Simulation summary

V2TaSn in Cmcm by DFT-PBEsol → density of states within about 0.2 eV of the Fermi energy 0.843 states/eV per atom
CaAl4 in I4/mmm by PBEsol+D3 → density of states within about 0.2 eV of the Fermi energy 0.325 states/eV per atom
RhPt5 in Cmmm, (010) biaxial strain, ε = -3% by TPSS → density of states within about 0.2 eV of the Fermi energy 1.796 states/eV per atom
TaNb2Si2 in P4/mbm by DFT (r2SCAN) → density of states within about 0.2 eV of the Fermi energy 0.559 states/eV per atom
V7Al in Cmmm by N12 → density of states within about 0.2 eV of the Fermi energy 1.340 states/eV per atom
YZr2N3 in P-3m1 by vdW-DF-cx+U+SOC → density of states within about 0.2 eV of the Fermi energy 0.266 states/eV per atom
Ru3RhAl4 in Cmmm by DFT-PBEsol → density of states within about 0.2 eV of the Fermi energy 0.672 states/eV per atom, shear modulus (VRH average) 116.6 GPa, E_Hill 297.0 GPa, νH 0.273, polycrystalline longitudinal sound velocity 6.788 km s⁻¹, transverse elastic wave velocity in the polycrystal 3.791 km s⁻¹
Ti2SiAsTe2 in P-4m2 by HSE06+D3(BJ) → density of states within about 0.2 eV of the Fermi energy 0.271 states/eV per atom, shear modulus (VRH average) 55.81 GPa, E_Hill 134.1 GPa, single-crystal elastic constant C11 208.1 GPa, single-crystal elastic constant C12 64.00 GPa, single-crystal elastic constant C13 44.45 GPa
Ta3S2 in I4/mmm, on the lattice of V3S2 by r²SCAN+D3(BJ) → density of states within about 0.2 eV of the Fermi energy 0.469 states/eV per atom
Sc2Pd2CuAu in Amm2 by DFT-PBEsol → density of states within about 0.2 eV of the Fermi energy 0.600 states/eV per atom
TiMo2Si2C5 in P3m1 by DFT-PBEsol → density of states within about 0.2 eV of the Fermi energy 0.360 states/eV per atom
TaAgCu2 in P4/mmm by WC → density of states within about 0.2 eV of the Fermi energy 0.657 states/eV per atom, mean Fermi velocity ⟨vF⟩ 4.864 10⁵ m/s
Y2InGe in Amm2 by DFT (r2SCAN) → density of states within about 0.2 eV of the Fermi energy 0.626 states/eV per atom, mean Fermi velocity ⟨vF⟩ 3.810 10⁵ m/s, orientationally averaged unscreened plasma frequency 3.377 eV, product of resistivity and electron mean free path, averaged over directions 18.49 10⁻¹⁶ Ω m²
Ti2MoSb in P4/mmm by DFT (r2SCAN) → density of states within about 0.2 eV of the Fermi energy 0.731 states/eV per atom, mean Fermi velocity ⟨vF⟩ 3.465 10⁵ m/s, orientationally averaged unscreened plasma frequency 4.219 eV, bare in-plane plasma frequency ωp,ab 3.854 eV, free-carrier plasma energy in the c direction 4.868 eV, product of resistivity and electron mean free path, averaged over directions 12.50 10⁻¹⁶ Ω m²
TaHf4VC3 in P3m1, on the lattice of TaNb4VC3 by DFT (r2SCAN) (remark: doubtful) → density of states within about 0.2 eV of the Fermi energy 0.766 states/eV per atom
VWC in P31m by DFT-PBEsol → density of states within about 0.2 eV of the Fermi energy 0.537 states/eV per atom, shear modulus (VRH average) 161.8 GPa, E_Hill 413.7 GPa, single-crystal elastic constant C11 519.6 GPa, single-crystal elastic constant C12 199.7 GPa, single-crystal elastic constant C13 217.9 GPa